First-principles data

Calculations on the reaction Si-H + HCl → Si-Cl + H2 of one molecule with one Si-H bond in hydrogenated a-Si containing 10 atomic percent hydrogen (represented by H12Si108) (bond length 1.49 Å at one typical site, Si under attack bonded to 2 H and 2 Si, leaving H to 1 Si) with transition-state theory on r2SCAN+rVV10 (remark: not checked against measurements; a learned potential made the glass; some cells of the glass have a lower form; no tunnelling or back reaction) yield a log₁₀ k_eff (effective rate per bond in s⁻¹, equilibrium with 1 bar gas, 400 °C) of -6.4 and a log₁₀ k_eff (effective rate per bond in s⁻¹, equilibrium with 1 bar gas, 900 °C) of -1.1.
Calculations on the reaction Si-O + NH3 → Si-NH2 + H-O of one molecule with one Si-O bond in Y2Si2O7 in the amorphous state (for cleavage of one typical Si–O bond of length 1.64 Å, Si center bound to 4 O, departing O bound to 1 Si and 2 Y, angles at O of 121° and 128° to the bond) with transition-state theory on r2SCAN+rVV10 (remark: not checked against measurements; a learned potential made the glass; other bonds change too; the search is unsure in glasses with a metal; the highest of 4 saddles; the H passes by way of another atom; rough, as the saddle's unstable mode wasn't resolved; a higher saddle may lie on the way; no tunnelling or back reaction) yield a log₁₀ k_eff (effective rate per bond in s⁻¹, equilibrium with 1 bar gas, 400 °C) of -14.6 and a log₁₀ k_eff (effective rate per bond in s⁻¹, equilibrium with 1 bar gas, 900 °C) of -6.5.
With transition-state theory on r2SCAN+rVV10, we obtain for the reaction La-O + NH3 → La-NH2 + H-O of one molecule with one La-O bond in amorphous La2O3 (at one 2.46 Å bond picked as typical, with the attacked La bonded to 7 O, and the leaving O to 4 La at angles of 104°, 106° and 135° to the bond) (remark: not checked against measurements; a learned potential made the glass; other bonds change too; may be several orders of magnitude too high; the search is unsure in glasses with a metal; the attacked bond doesn't fully break; includes a lasting rearrangement of the glass; no tunnelling or back reaction) a log₁₀ k_eff (effective rate per bond in s⁻¹, equilibrium with 1 bar gas, 25 °C) of -6.1.